DFT results

According to r2SCAN+U, HgNi4O5 [R-3m] has a calculated bandgap of 1.05 eV. According to r2SCAN+rVV10, Pd6Hg9ZnTe2 [P-4m2] has a formation energy per atom of -0.20 eV atom⁻¹. At the r2SCAN meta-GGA level, Rb3Ag4F12 [Im-3m] shows a net spin moment of 0.00 μB/atom. At the r2SCAN meta-GGA level, ScFe3Al2 [C2/m] shows a net spin moment of 0.98 μB/atom. At the r2SCAN meta-GGA level, BaSrZrO4 [Cmme] shows a formation energy per atom of -3.39 eV atom⁻¹. According to r2SCAN+U, Co3MnF12 [C2/c] has a bulk modulus B0 of 34 GPa. According to r2SCAN meta-GGA, the (112) surface of Co2(CN2)N [P-4m2] has a surface energy of 1.01 J m⁻². According to r2SCAN+rVV10, Ag2InSbO6 [Imma] has a mean atomic volume of 12.8 Å^3/atom.